Calculated properties

PBEsol run on CuNiSi (#216) finished: unit cell dimension a = 5.372 Å
PBE run on NiCoSi2As2 (#160), (11-20) face, 8.2 Å slab finished: mean nearest-neighbour (NN) spacing = 2.336 Å, geometric slab thickness excluding atomic radii = 6.108 Å, smallest interatomic separation = 2.260 Å
PBE+D3(BJ) run on CdMgCl4 (#12) finished: effective mass of electrons = 0.45 mₑ
PBE run on Hf5C2N3 (R-3m) finished: electronic DOS in a window of about ±0.2 eV centered on the Fermi energy = 0.225 states/eV per atom, modulus of rigidity (Hill average) = 185.5 GPa, Hill-averaged Young's modulus = 448.2 GPa, elastic constant C11 = 500.7 GPa, elastic constant C12 = 125.8 GPa, elastic constant C13 = 144.7 GPa
r2SCAN+SOC run on ZrHf, film, in (11-20) orientation,, ~10 Å thick, outermost Hf replaced by Ga finished: workfunction = 3.60 eV
r²SCAN run on Ga3PAs2 (#186), (10-10) face, 10.2 Å slab finished: CBM depth below vacuum = 3.89 eV
HSE06@PBE run on K3Mo2O7I (P63/mmc) finished: calculated widest gap in the density of states around EF = 4.136 eV, calculated energy separation between the highest filled and lowest empty states = 4.136 eV
MACE-MPA-0 (machine-learned potential) run on zincite (ZnO), (10-10) face, 8.5 Å slab finished: surface energy per unit area = 0.88 J/m^2